First-principles data

(001)-oriented scheelite-type BaMoO4 surface [I4_1/a], 12.6-Å-thick slab / HISS / E_vac − E_VBM: 8.68 eV
NbO8Sr3Ta [R3m] / DFT (LDA) (remark: doubtful: the cell and its end members may not have kept one structure) / alloy formation enthalpy from the R-3m parent compounds Sr3Ta2O8 and Sr3Nb2O8: 0.146 meV per atom
RhTi3 [Cmcm] / rev-vdW-DF2 / DOS near EF (about ±0.2 eV): 1.003 states/eV per atom
SeTa2 [P4/nmm], Ir-for-Ta substitution (13-fold site), sublattice concentration 1/16 / r2SCAN+D3(BJ) / DOS near EF (about ±0.4 eV): 0.507 states/eV per atom
Al3AsInP3 [Cm], neutral As vacancy, 48-atom host supercell / PBEsol+D3(BJ) / total spin magnetic moment of the cell: 0.949 Bohr magnetons / largest on-site spin moment: 0.057 Bohr magnetons
CdGaLiSe4Zn [I-4] / MACE-MPA-0 (machine-learned potential) / ΔHf: -0.80 eV per atom
(100)-oriented CHf2NZr2 surface [Cmmm], 7.5-Å-thick slab / DFT-r2SCAN / calculated band gap: 0.00 eV
HgSe2Tl2 [Pbam] / N12 / ΔHf: -0.22 eV per atom